compound, space group, system, functional, remark, result, experimental value
trigonal Ge2Si3C3Sn2, "P3m1, no. 156", -, WC, -, DOS near E_F (about ±0.4 eV) 0.084 states/eV per atom, -
rhombohedral Zn4CdSe3Te2, "R3m, no. 160", -, PET-OMAD-S+D3(BJ) (machine-learned potential), -, B_0 57 GPa, -
orthorhombic Pb4S2TeSe, "Fmm2, no. 42", -, GGA-PBEsol, -, "energy of mixing ΔE_mix (reference states: Pb2STe and Pb2SSe, both in space group Pmm2) 8.087 meV per atom", -
normal spinel SnMg2O4, -, -, GGA-PBEsol, -, a 8.580 angstrom, a = 8.601 Å (spinel)
cubic GaAl3N4, "Pm-3m, no. 221", "neutral Al-on-Ga antisite defect, 32-atom cell", GGA-PBEsol, -, mean radial displacement of the defect's first coordination shell (positive outward) -0.035 angstrom; largest atomic shift in the host crystal 0.035 angstrom, -
hcp Ag(0001), -, 7.0 Å film, GGA-PBEsol, -, surface formation energy 1.0 J m⁻², "Ag (Fm-3m): mean surface energy = 1.1 J/m² (solid-vapour, at the melting point)"
rhombohedral SnInAu, "R-3m, no. 166", -, PBE+D3, -, DOS near E_F (about ±0.2 eV) 0.363 states/eV per atom, -
orthorhombic AlCu3, "Pmmn, no. 59", -, PBE+D4, -, DOS near E_F (about ±0.2 eV) 0.321 states/eV per atom, -
GeBiSbTe4, R3m, -, DFT-LDA, -, elastic modulus C44 39.01 GPa; polycrystalline Poisson's ratio ν (Hill average) 0.233, -
IrCo2NiAl4, Pmmm, "Cu substituting for Co (site 1 of 2), 25% Cu", GGA-PBEsol, -, DOS near E_F (about ±0.4 eV) 0.452 states/eV per atom; total spin moment m_s of the cell 0.000 μ_B; highest spin magnetic moment among all atomic sites 0.000 μ_B, -
HfTi3C3N, R3m, "W substituting for Ti (site 2 of 3), 1 in 12", GGA-PBE, -, DOS near E_F (about ±0.4 eV) 0.241 states/eV per atom, -
hexagonal Ge3Si3N8, "P-6, no. 174", "neutral N vacancy defect (next to 3 Ge), 28-atom cell", GGA-PBEsol, -, computed widest gap in the density of states around E_F 1.499 eV; computed energy of the lowest unoccupied state relative to the highest occupied state 0.000 eV, -
tetragonal SiO2(110), "I-4, no. 82", 12.5 Å film, GGA-PBE, -, nearest-neighbor distance averaged over all atoms 1.616 angstrom; film thickness (nucleus to nucleus) 11.90 angstrom; shortest nearest-neighbor distance 1.533 angstrom, -
tetragonal GaBaLiP2, "I-4m2, no. 119", -, GGA-PBE, -, computed band gap 0.4 eV, -
monoclinic Ga9In2AlN12, "Cm, no. 8", -, GGA-PBEsol, -, effective mass of electrons 0.15 mₑ, -
orthorhombic MoWO5(010), "Amm2, no. 38", 9.3 Å film, GGA-PBEsol, -, surface formation energy 0.9 J m⁻², -
Ti4C3N, R-3m, "(11-20) surface, 6.0 Å film", r2SCAN meta-GGA, -, work function φ 3.5 eV, -
hexagonal GaRu3(0001), "P6_3/mmc, no. 194", 10.8 Å film, GGA-PBE, -, work function φ 4.7 eV, -
rhombohedral RbO3Br, "R3m, no. 160", -, r2SCAN meta-GGA, -, volume per atom 18 Å^3/atom, -
TiS, P-6m2, "(11-20) surface, 9.7 Å film", GGA-PBE, -, DOS near E_F (about ±0.2 eV) 0.867 states/eV per atom, -
monoclinic NiCoFe2, "Cm, no. 8", -, SevenNet-0 (machine-learned potential), -, isotropic shear modulus μ (Hill approximation) 42.42 GPa; aggregate Young's modulus Y (VRH) 112.8 GPa; polycrystalline Poisson's ratio ν (Hill average) 0.330; polycrystalline longitudinal sound velocity 4.395 km s⁻¹; polycrystalline transverse sound velocity 2.216 km s⁻¹; θ_D from elastic constants 332.4 K, -
tetragonal Ga4Li3NaS8, "P-4, no. 81", -, GGA-PBEsol, doubtful: the cell and its end members may not have kept one structure, "energy of mixing ΔE_mix (reference states: NaGaS2 and LiGaS2, both in space group I-42d) 16.23 meV per atom", -
WMo, Cmmm, "(010) surface, 9.0 Å film", r2SCAN meta-GGA, -, DOS near E_F (about ±0.2 eV) 0.748 states/eV per atom, -
monoclinic VTaO5(001), "P2_1/m, no. 11", 12.4 Å film, PET-OMAD-S+D3(BJ) (machine-learned potential), -, surface formation energy 0.9 J m⁻², -